Calculated properties

We ran r²SCAN on interstitial H near the interface of SiO<sub>2</sub> on Si<sub>0.75</sub>Ge<sub>0.25</sub>(110) strained to Si (9.5 Å into the Si0.75Ge0.25 from interface 2, bonded to 2 Si at charge +1, bonded to 1 Si at charge -1) (remark: one site in one model; shallow levels aren't counted) and found that its stable charge state at the VBM of Si<sub>0.75</sub>Ge<sub>0.25</sub> is 1 e and its equilibrium charge state with E<sub>F</sub> at the conduction band edge of Si<sub>0.75</sub>Ge<sub>0.25</sub> is -1 e.

We ran LAK on r2SCAN geometries on a Zn atom (bonded to 5 O; 2.60 Å from the defect) at interstitial H (charge -1; as a hydroxyl; nearest metals Ga at 2.4 Å, Ga at 2.5 Å, Ga at 2.5 Å, Ga at 2.6 Å and Zn at 2.6 Å) in amorphous GaZnO_x (Ga/Zn = 5/1) (remark: such values missed their lab check; a learned potential made the glass; metals trap two of the electrons; includes a lasting rearrangement of the glass) and found that its ⁶⁷Zn NQCC (C_Q) is 19.0 MHz.

When the C_i-N_i defect pair in Mo (No. 229) (108-site supercell) is calculated with r²SCAN (remark: not checked against measurements; the interaction reaches far, so further shells and periodic images may matter), the binding energy of the lowest-energy configuration found (positive = attractive) is 0.374 eV.

We ran LAK on r2SCAN geometries on an O atom (bonded to 2 In and 1 Zn; 2.52 Å from the defect) at an O vacancy holding one H (charge -1; as H on metal; the missing O was bonded to 3 In and 1 Ga; nearest metals Ga at 1.8 Å, In at 2.2 Å, In at 2.4 Å, In at 2.5 Å and Ga at 3.4 Å) in amorphous In-Ga-Zn-O (In:Ga:Zn = 2:1:2) (remark: such values missed their lab check; a learned potential made the glass; it may ionize in a larger cell; metals trap two of the electrons, and in HSE06 such forms are almost never as stable as charge +1) and found that its ¹⁷O NMR quadrupolar coupling parameter C_Q is 3.94 MHz.

We ran optB88-vdW on rev-vdW-DF2 geometries on an ordered monolayer of the phosphonic acid C11H26NO3P (R-PO(OH)2 → RPO3H* + ½ H2, R = 11-aminoundecyl) on clean Al(111) (4.15 molecules per nm², 2 per cell) (remark: not checked against measurements; noisy by about 0.05 eV) and found that its work function of the bare surface is 4.21 eV.

When Al on Zr's site next to N on O's site in HfZrO4 (Pc) (polar orthorhombic phase, Hf and Zr in alternate (001) planes, charge +1, spin 1/2, on the O site with 1 Hf and 2 Zr at a mean 2.11 Å, about C1 symmetry, nucleus: O with 1 N at 1.41 Å, 1 Zr at 2.16 Å and 1 Hf at 2.26 Å, 1.41 Å from the atom with the most spin) is calculated with HSE06, the isotropic ¹⁷O hyperfine constant A<sub>iso</sub> is -7.82 MHz, the uniaxial hyperfine constant b of the oxygen-17 nucleus (A∥ = a + 2b) is -18.8 MHz, the quadrupolar coupling constant χ of oxygen-17 is -11.8 MHz, the electric field gradient asymmetry parameter is 0.55, the site spin magnetisation (Voronoi-cell integration) is 0.097 electrons and the s contribution to the site's PAW-sphere spin magnetisation is 0.001 electrons.

We ran RPBE//rev-vdW-DF2 on the reaction CH4* → CH3* + H* on Si-terminated IrSi(011) (axes b < a < c) precovered with 8.9 CH3 per nm² (1.57 nm² cell) (remark: the layer rearranges into a lower form than its reference; the layer has a lower arrangement that the search missed; counts from the reactant's rearranged layer; the top may be too high, as its layer is in a higher form than the reactant's) and found that its barrier height from the adsorbed reactant to the transition state is 2.70 eV.

When F at a vacancy of Cu near Cu on Al's site in Al1 Cu1 (No. 12) (replacing one 4i Al atom whose nearest neighbor is Cu at 2.43 Å, cell with β = 125°) is calculated with r2SCAN + defect scattering theory (remark: not checked against measurements; less reliable, as a host atom has left its site), the Tr(Δρ<sub>0</sub>)/(3c) (c → 0) is 20.0 μΩ cm per at.%, the dilute-limit defect resistivity per at.% for current along a is 23.9 μΩ cm per at.%, the dρ_0,b/dc (c → 0) is 17.9 μΩ cm per at.% and the Δρ<sub>0</sub>,c per at.% in the dilute limit is 17.1 μΩ cm per at.%.

We ran r²SCAN on an In atom (bonded to 6 O; 3.75 Å from the defect) at an O vacancy holding two H (charge 0; as two H on metals; the missing O was bonded to 2 In and 1 Ga; nearest metals In at 1.8 Å, Ga at 2.0 Å, In at 2.9 Å, Zn at 3.1 Å and In at 3.3 Å) in amorphous In-Ga-Zn-O (In:Ga:Zn = 3:1:1) (remark: such values missed their lab check, which had only other elements; a learned potential made the glass; includes a lasting rearrangement of the glass) and found that its C_Q (e²qQ/h) of ¹¹⁵In is 137 MHz and its quadrupolar asymmetry parameter η<sub>Q</sub> is 0.20.

We ran ωB97X-D3(BJ) on gaseous Hf(NHMe)(NMe2)3⁻ (doublet, anion of: tris(dimethylamido)(methylamido)hafnium) (remark: the ion is at best metastable) and found that its min. Hirshfeld spin pop., single NMe2 ligand is 0.03 and its highest Hirshfeld spin population of any NMe2 group is 0.12.

We ran PW6B95-D3(BJ)//ωB97X-D3(BJ) on an intermediate of the gas-phase ligand exchange Pt(acac)2 + AlI3 → Pt(acac)I + Al(acac)I2 (singlet, with both the old and the new bonds, off the path; acac: acetylacetonate) (remark: not checked against measurements) and found that its 298 K enthalpy referenced to the isolated reactants is -164.7 kJ mol⁻¹.

When an O atom (bonded to 1 In and 2 Ga; 2.64 Å from the defect) at interstitial H (charge -1; as H on metal; nearest metals Ga at 1.6 Å, In at 1.9 Å, Ga at 2.9 Å, In at 3.3 Å and Ga at 3.4 Å) in amorphous In-Ga-Zn oxide (In:Ga:Zn = 2:3:1) is calculated with r²SCAN (remark: not checked against measurements; a learned potential made the glass; usually not the lowest form at this charge; includes a lasting rearrangement of the glass; without the cell's charged background, about 0.2 eV higher per unit of positive charge; with the core hole its sign may differ), the initial-state O 1s core-level binding energy shift relative to the O average in the defect-free film is 0.20 eV and the O 1s BE shift (initial state only, same atom, defective minus pristine) is 0.18 eV.

We ran harmonic transition-state theory on RPBE//rev-vdW-DF2 on the reaction CCCHCHO* → CCCHCO* + H* on Ir(100) and found that its log10 of the forward rate constant in s⁻¹ at 200 °C is 10.5, its log10 of the forward rate constant in s⁻¹ at 300 °C is 11.0, its log10 of the forward rate constant in s⁻¹ at 400 °C is 11.4 and its log10 of the reverse rate constant in s⁻¹ at 300 °C, per site at unit coverages is 5.7.

We ran r2SCAN + one-dimensional multiphonon theory with HSE06 coupling on Tc on Zr's site in monoclinic ZrO2 (P21/c) (net spin 1 μB at charge -4 and 0 μB at charge -5) (remark: one charge is never the lowest (negative U); the repulsion is overstated; such values missed their lab check badly, and real capture can be far faster) and found that its electron trapping cross-section at 300 K, direct multiphonon mechanism, trap charge -4 before capture is 9.1e-23 cm².

We ran HSE06 on the point defect Ti<sub>Al</sub> in ordered Ga<sub>0.875</sub>Al<sub>0.125</sub>As (No. 216) (an ordered alloy) (remark: this method missed its lab check on levels) and found that its emission linewidth at 300 K for electron capture by the +1 charge state is 0.21 eV.

We ran harmonic transition-state theory on RPBE//rev-vdW-DF2 on the reaction Rh(cod)(Cp)* → Rh(cyclo[CCH2CH2CHCHCH2CH2CH])(Cp)* + H* on Rh(211) precovered with 1.1 (Cp) per nm² (1.78 nm² cell, cod: 1,5-cyclooctadiene) (remark: an adsorbate's ring lies on the surface, and has nearly left its metal; may be too fast, as any rise to the separated fragments isn't counted; the reactant is unbound in this method, so this means little) and found that its log10 of the forward rate constant in s⁻¹ at 200 °C is 3.7, its log10 of the forward rate constant in s⁻¹ at 300 °C is 5.4 and its log10 of the forward rate constant in s⁻¹ at 400 °C is 6.5.

We ran r2SCAN+rVV10 on polar orthorhombic (Pca21) HfO2 with Sc on 6.25% of the cation sites and V on 6.25% of the cation sites (stress-free, one quasi-random Hf28Sc2V2O64 cell, single domain, axis 1 the long one and 3 along the polarization as counted from fluorite) (remark: not checked against measurements) and found that its stress-form piezoelectric constant (e33) is -2.47 C/m2, its stress-form piezoelectric constant (e31) is -4.16 C/m2, its stress-form piezoelectric constant (e32) is -2.79 C/m2, its stress-form piezoelectric constant (e15) is -0.50 C/m2 and its stress-form piezoelectric constant (e24) is 0.59 C/m2.

We ran r2SCAN on r2SCAN+rVV10 geometries on an In atom (in C2H6In; bonded to 2 C, and to O of the surface) of reacted InMe3 (split into C2H6In (on O) and C2H6 (with CH3 from the slab, with no bond to the surface)) on OCH<sub>3</sub>-terminated α-cristobalite SiO<sub>2</sub>(101) (4.9 OCH<sub>3</sub>/nm²) (coverage 0.61 per nm²) (remark: other products may be lower) and found that its Q<sub>Bader</sub> of In (ground state) is 1.44 e, its final-state Bader charge of In, including the core-hole charge is 1.84 e and its number of electrons gained by the adsorbate on core-hole formation from Bader analysis, which overestimates the charge transfer is 0.26.

When a Ga atom (bonded to 4 O; 3.62 Å from the defect) at an O vacancy (charge 0; the missing O was bonded to 2 Ga and 1 Zn; nearest metals Ga at 1.5 Å, Ga at 1.7 Å, Zn at 2.6 Å, Zn at 3.2 Å and Ga at 3.6 Å) in amorphous GaZnO_x (Ga/Zn = 2/1) is calculated with r²SCAN (remark: such values missed their lab check; a learned potential made the glass), the ⁷¹Ga NMR quadrupolar coupling parameter C_Q is -6.7 MHz and the quadrupolar asymmetry parameter η<sub>Q</sub> is 0.25.

We ran r²SCAN on the C<sub>i</sub>–Ge<sub>C</sub> center in cubic diamond (C) (charge -1, Cs symmetry, local vibrational mode: the 4th highest of 5 found about its light atoms, mostly of atoms other than the defect's C) (remark: the defect has a further local mode, which wasn't calculated) and found that its fractional contribution to the mode kinetic energy from one C neighbor 1.32 Å from the defect's C is 0.42, its fraction of the mode's kinetic energy on a nearby C atom (largest contribution among 4 such atoms) is 0.13, its fractional contribution to the mode kinetic energy from one C neighbor 1.40 Å from the defect's C is 0.10, its fraction of the mode's kinetic energy on a nearby C atom (2nd largest contribution among 4 such atoms) is 0.07, its mode kinetic energy fraction on the 3rd-largest contributor of 4 nearby C atoms is 0.06 and its modal KE fraction (nearby C, 4th highest value of 4) is 0.03.

When the surface reaction SiCl<sub>4</sub>(a) → SiCl<sub>3</sub>(a) + Cl(a) on the Si termination of tetragonal MoSi<sub>2</sub>(112) in the presence of 8.1 preadsorbed Cl atoms per nm² (1.24 nm² cell) is calculated with harmonic transition-state theory on optB88-vdW//rev-vdW-DF2 (remark: the same calculation in rev-vdW-DF2 missed its lab check on clean surfaces' barriers; the surface itself rearranges; the layer has a lower arrangement that the search missed; the saddle has no imaginary mode on a rigid slab; the layer rearranges into a higher form than its reference, and a lower one may exist; may include a further rebuilding of the surface; the saddle is mainly another motion than the bond's breaking; may be too fast, as any rise to the separated fragments isn't counted), the log10 of the forward rate constant in s⁻¹ at 200 °C is -14.5, the log10 of the forward rate constant in s⁻¹ at 300 °C is -9.9 and the log10 of the forward rate constant in s⁻¹ at 400 °C is -6.6.

When the point defect Cu<sub>Ge</sub> in argutite (GeO<sub>2</sub>) (charge +1, spin 2, about C2v symmetry, nucleus: Ge with 6 O at 1.82 to 1.98 Å, 2.94 Å from the atom with the most spin, mean of 2 alike) is calculated with HSE06 (remark: the isotropic part lacks core polarization), the ⁷³Ge Fermi contact hyperfine interaction is 3.32 MHz and the ⁷³Ge dipolar hyperfine constant T (A∥ = a<sub>iso</sub> + 2T) is -0.09 MHz.

When gaseous YCp2H (name: bis(cyclopentadienyl)hydridoyttrium) is calculated with ωB97M-V//ωB97X-D3(BJ), the hydrogen 1s content of the orbital vacated by vertical electron removal is 68 %, the yttrium 4d content of the orbital vacated by vertical electron removal is 14 %, the yttrium 5s content of the orbital vacated by vertical electron removal is 10 %, the carbon 2p content of the orbital vacated by vertical electron removal is 4 % and the root-mean-square orbital radius r<sub>rms</sub> of the electron removed by vertical ionization is 1.4 Å.

When Hf<sub>0.5</sub>Zr<sub>0.5</sub>O<sub>2</sub> (polar orthorhombic Pca2₁) doped with Zn on 3.12% of the cation sublattice and charge-balanced by vacancies on 1.56% of O sites ((111) film at 0% biaxial strain, one quasi-random Zr16Hf15ZnO63 cell, lowest unconstrained path found for polarization reversal in 32 formula units) is calculated with LDA (remark: not checked against measurements), the ferroelectric switching energy barrier is 33.5 meV per formula unit.